r2SCAN+rVV10 with HSE06 band edges gives Va$_\text{Se}$ in Ag$_2$SnSeS$_2$ in Cmc2$_1$ (remark: further charges may be stable) a number of unpaired electrons in the 0 charge state of 0.00 and a number of unpaired electrons in the -1 charge state of 1. r2SCAN with HSE06 band edges predicts that Va$_\text{Ca}$ in walstromite (BaCa$_2$Si$_3$O$_9$) (site 2i at 0.27 0.22 0.49) (remark: further charges may be stable) has a number of unpaired electrons in the 0 charge state of 0.00, a number of unpaired electrons in the -1 charge state of 1 and a number of unpaired electrons in the -2 charge state of 0.00. r2SCAN with HSE06 band edges predicts that Mn on Cd's site in Cd2B2O5 in P-1 (site 2i at 0.25 0.78 0.63) has a number of unpaired electrons in the +2 charge state of 3, a number of unpaired electrons in the +1 charge state of 4 and a number of unpaired electrons in the 0 charge state of 5. r2SCAN with HSE06 band edges gives Li$_\text{Sr}$ in monazite-type strontium selenate a number of unpaired electrons in the +1 charge state of 0.00, a number of unpaired electrons in the 0 charge state of 1 and a number of unpaired electrons in the -1 charge state of 0.00. r2SCAN with HSE06 band edges predicts that N$_\text{i}$ in zinc-blende aluminium nitride (remark: further charges may be stable) has a number of unpaired electrons in the +3 charge state of 0.00, a number of unpaired electrons in the +2 charge state of 1, a number of unpaired electrons in the +1 charge state of 2, a number of unpaired electrons in the 0 charge state of 1 and a number of unpaired electrons in the -1 charge state of 0.00. r2SCAN with HSE06 band edges gives Va$_\text{Ba}$ in rock-salt baria in Fm-3m a number of unpaired electrons in the 0 charge state of 0.00, a number of unpaired electrons in the -1 charge state of 1 and a number of unpaired electrons in the -2 charge state of 0.00. r2SCAN with HSE06 band edges predicts that N$_\text{Se}$ in Cu$_2$CdSiSe$_2$S$_2$ in C2 (remark: further charges may be stable) has a number of unpaired electrons in the 0 charge state of 1 and a number of unpaired electrons in the -1 charge state of 0.00. r2SCAN with HSE06 band edges gives H$_\text{i}$ in Ba$_2$MgMoO$_6$ in Fm-3m (remark: further charges may be stable) a number of unpaired electrons in the +1 charge state of 0.00 and a number of unpaired electrons in the 0 charge state of 1. r2SCAN with HSE06 band edges predicts that Sn$_\text{Sb}$ in Na$_3$SbO$_3$ in I-43m (remark: further charges may be stable) has a number of unpaired electrons in the 0 charge state of 1 and a number of unpaired electrons in the -1 charge state of 0.00. r2SCAN+rVV10 with HSE06 band edges predicts that Co$_\text{Zn}$ in zinc telluride in P6$_3$mc (site 2b at 1/3 2/3 0.12) (remark: further charges may be stable) has a number of unpaired electrons in the 0 charge state of 3 and a number of unpaired electrons in the -1 charge state of 2. r2SCAN with HSE06 band edges predicts that O$_\text{i}$ in reidite (zirconium(IV) silicate) has a number of unpaired electrons in the +2 charge state of 0.00, a number of unpaired electrons in the +1 charge state of 1, a number of unpaired electrons in the 0 charge state of 0.00 and a number of unpaired electrons in the -2 charge state of 0.00. r2SCAN with HSE06 band edges gives N$_\text{Se}$ in Cu$_2$Al$_2$SeS$_3$ in C2 (remark: further charges may be stable) a number of unpaired electrons in the 0 charge state of 1 and a number of unpaired electrons in the -1 charge state of 0.00. r2SCAN+rVV10 with HSE06 band edges predicts that Va$_\text{Sn}$ in Janus SnSeS in P3m1 has a number of unpaired electrons in the +4 charge state of 0.00, a number of unpaired electrons in the +2 charge state of 0.00, a number of unpaired electrons in the +1 charge state of 1 and a number of unpaired electrons in the 0 charge state of 0.00. r2SCAN with HSE06 band edges gives F$_\text{O}$ in γ-BIBO (site 4e at 0.23 0.58 0.94) a number of unpaired electrons in the +1 charge state of 0.00, a number of unpaired electrons in the 0 charge state of 1 and a number of unpaired electrons in the -1 charge state of 0.00. r2SCAN with HSE06 band edges predicts that Al on Si's site in ZnBeSi2N4 in I-4 (site 2d at 0 0.5 0.75) (remark: further charges may be stable) has a number of unpaired electrons in the 0 charge state of 1 and a number of unpaired electrons in the -1 charge state of 0.00. r2SCAN with HSE06 band edges gives H$_\text{i}$ in magnesium orthogermanate in Imma a number of unpaired electrons in the +1 charge state of 0.00, a number of unpaired electrons in the 0 charge state of 1 and a number of unpaired electrons in the -1 charge state of 0.00.